O-form phosphorus pentoxide was studied in r2SCAN+rVV10, where its density equals 2.74 g/cm³, its energy above competing phases equals 14 meV/atom and its cohesive energy equals 5.20 eV/atom. When P2O5 (Fdd2) is measured, the density is 2900 kg/m³ (three-dimensional framework form). When P4O10 (amorphous) is measured, the cohesive energy is 1626.8 kcal/mol (atomization enthalpy at 298 K, thermochemical enthalpies).
CdSbO2Br (space group P21/m) was studied in r2SCAN+rVV10, where its density equals 6.09 g/cm³, its energy above competing phases equals -22 meV/atom and its cohesive energy equals 3.60 eV/atom.
Within r2SCAN, zinc diarsenide (space group I4122) is found to have a density of 5.55 g/cm³, an energy above competing phases of 82 meV/atom and a cohesive energy of 2.55 eV/atom. When ZnAs2 (P21/c) is measured, the density is 5.08 g/cm³.
Within r2SCAN, Cs2RbAgTe2 (space group Cmcm) is found to have a density of 4.34 g/cm³, an energy above competing phases of 50 meV/atom and a cohesive energy of 2.55 eV/atom.
Within r2SCAN+D4, germanium difluoride (space group Pnma) is found to have a density of 3.88 g/cm³ and an energy above competing phases of 16 meV/atom. In the lab, GeF2 (orthorhombic, P212121) shows a density of 3.64 g/cm³ (298 K).
Sn3F8 (space group P21/c) was studied in r2SCAN+rVV10, where its density equals 5.11 g/cm³, its energy above competing phases equals -22 meV/atom and its cohesive energy equals 4.21 eV/atom.
Within r2SCAN, NbLi2S3 (space group P-1) is found to have a density of 3.33 g/cm³, an energy above competing phases of 44 meV/atom and a cohesive energy of 4.44 eV/atom.
PtRb2Se2 (space group Immm) was studied in r2SCAN+rVV10, where its density equals 5.19 g/cm³ and its cohesive energy equals 3.51 eV/atom.
Within r2SCAN+rVV10, MgGe2As2S2 (space group P-3m1) is found to have a density of 4.06 g/cm³ and a cohesive energy of 3.78 eV/atom.
Within r2SCAN+D4, ordered LiI0.5Br0.5 (space group P4mm) is found to have a density of 3.39 g/cm³ and an energy above competing phases of 49 meV/atom.
Tc2ReC (space group P-6m2) was studied in r2SCAN, where its density equals 13.48 g/cm³, its energy above competing phases equals 3 meV/atom, its cohesive energy equals 6.98 eV/atom and its states at Fermi level equals 0.53 per eV per atom.
KTaB2O6 (space group R-3) was studied in r2SCAN, where its density equals 4.47 g/cm³, its energy above competing phases equals 13 meV/atom and its cohesive energy equals 6.59 eV/atom.
Within optB86b-vdW, HgTl2F2 (space group I4/mmm) is found to have a density of 9.20 g/cm³ and an energy above competing phases of 19 meV/atom.
Cu2BaS2 (space group P-3m1) was studied in r2SCAN+rVV10, where its density equals 5.52 g/cm³, its energy above competing phases equals 90 meV/atom and its cohesive energy equals 4.38 eV/atom.
Within r2SCAN, SnCdNa2S4 (space group Pc) is found to have a density of 3.10 g/cm³, an energy above competing phases of 24 meV/atom and a cohesive energy of 3.24 eV/atom.
Within r2SCAN+rVV10, CaCuIn2 (space group Cmcm) is found to have a density of 6.36 g/cm³, an energy above competing phases of 38 meV/atom, a cohesive energy of 3.32 eV/atom and a states at Fermi level of 0.28 per eV per atom.
Nb2V3Ga (space group P63/mmc) was studied in r2SCAN, where its density equals 7.52 g/cm³, its energy above competing phases equals 19 meV/atom, its cohesive energy equals 5.15 eV/atom and its states at Fermi level equals 1.05 per eV per atom.
Within r2SCAN+rVV10, phosphorus sesquisulfide (space group R3m) is found to have a density of 2.17 g/cm³, an energy above competing phases of 5 meV/atom and a cohesive energy of 3.50 eV/atom. Measurements on P4S3 (Pnma) find a density of 2.03 g/cm³ (290 K, flotation).
AlSeCl (space group P21/c) was studied in r2SCAN+rVV10, where its density equals 3.03 g/cm³, its energy above competing phases equals 3 meV/atom and its cohesive energy equals 3.96 eV/atom. Experiment gives AlSeCl (monoclinic, P21/m) a density of 2.43 g/cm³.
Within r2SCAN, half-Heusler MgLiP is found to have a density of 1.91 g/cm³ and an energy above competing phases of 371 meV/atom.
Within r2SCAN, arsenopyrite-type RuSbTe (space group P21/c) is found to have a density of 8.70 g/cm³ and a cohesive energy of 4.06 eV/atom. In the lab, it shows a density of 8.87 g/cm³ (arsenopyrite type, 298 K, X-ray density).
HfAuAl (space group P63mc) was studied in r2SCAN, where its density equals 12.18 g/cm³, its energy above competing phases equals -27 meV/atom, its cohesive energy equals 5.10 eV/atom and its states at Fermi level equals 0.22 per eV per atom.
IrV3B4 (space group Pmmm) was studied in r2SCAN, where its density equals 8.78 g/cm³, its energy above competing phases equals 44 meV/atom, its cohesive energy equals 6.49 eV/atom and its states at Fermi level equals 0.57 per eV per atom.
MoTi (space group Imma) was studied in PBE, where its density equals 7.42 g/cm³, its energy above competing phases equals -29 meV/atom, its cohesive energy equals 5.92 eV/atom and its states at Fermi level equals 1.22 per eV per atom.